Computed values

Q: What does B3LYP-D4/C-PCM with 12 explicit outer waters give for [Sn(C$_{3}$H$_{4}$N$_{2}$)$_{2}$(H$_{2}$O)$_{2}$]²⁺(aq) (seesaw, singlet, ligand bound by 2 ring N, protonated at ring N ×2; ligand, in any protonation state: imidazole)?
A: The average distance between Sn and the coordinating ring N of the ligand is 2.259 angstrom, the mean bond length ⟨Sn–O$_{w}$⟩ is 2.442 angstrom, the number of hydrogen bonds donated to outer-sphere water molecules is 6 and the number of H-bonds accepted by the solute from the outer waters is 1.